DFT results

Calculations on MnCo7 (space group Fm-3m) with r²SCAN yield a magnetic moment of 1.92 μB/atom. With DSH, we obtain for C10H12O8 (space group P-1) (at 1.5 GPa) a computed band gap of 6.90 eV. Calculations on hexagonal La2O2S with HSEsol yield a computed band gap of 4.06 eV. With r²SCAN, we obtain for MoCu (space group Pnma) a density of 9.713 g/cm³, a mean distance to the nearest neighbour of 2.571 Å, a lattice constant a of 9.644 Å, a lattice constant b of 4.278 Å, a lattice constant c of 5.287 Å and a shortest distance from Mo to another atom of 2.584 Å. Calculations on MgSn2CdTe4 (space group P2/m) with BEEF-vdW yield a bulk modulus of 39 GPa. With r²SCAN, we obtain for Fe5Ga2Si (space group I4/mmm) a density of states within about 0.2 eV of the Fermi level of 0.961 states/eV per atom, a spin polarisation near the Fermi level of -50.76 % and a largest spin moment on one atom of 2.561 μB. With vdW-DF-cx, we obtain for Cr6InP (space group Pm-3) a formation energy of 0.08 eV/atom. With GGA-PBEsol, we obtain for Mn2Rh3P (space group P-3m1) a density of states within about 0.2 eV of the Fermi level of 0.744 states/eV per atom, a spin polarisation near the Fermi level of -17.65 % and a largest spin moment on one atom of 3.626 μB. With r2SCAN+rVV10, we obtain for β-PbO (P = 3 GPa) an electron effective mass of 0.28 m_e. Calculations on Ba4Si3O10 (space group I4/mmm) with GGA-PBEsol yield a formation energy of -2.76 eV/atom. Calculations on Ru3Mo4 (space group I4/mmm) with r2SCAN+D3(BJ)-ATM+SOC yield a volume of 14.9 Å³/atom. Calculations on IrTeBr (space group C2/m) with r2SCAN+D3(BJ) yield a density of 8.739 g/cm³, a mean distance to the nearest neighbour of 2.601 Å, a lattice constant b of 3.796 Å, a lattice constant c of 6.845 Å, a β of the conventional cell of 118.7 ° and a mean distance from the Ir site to its 6 nearest neighbours of 2.621 Å. With HSE, we obtain for ordered Hg0.2Mg0.8S (space group I-4) (+3% strain applied along the [110] axis) an electron effective mass of 0.28 m_e. With SCAN+rVV10, we obtain for Hf6Bi2P (space group P-62m) a density of states within about 0.2 eV of the Fermi level of 0.628 states/eV per atom. With GGA-PBEsol, we obtain for beta-quartz-type AlPO4 (-2% (0001) biaxial strain) an energy relative to the unstrained cell of 4.338 meV/atom and a mean in-plane stress, positive in tension of -2.261 GPa. With HSE06+D3, we obtain for CaAu2GeS2Se2 (space group C2) (+2.4% equibiaxial strain in (100), other strain components zero) a computed band gap of 1.96 eV.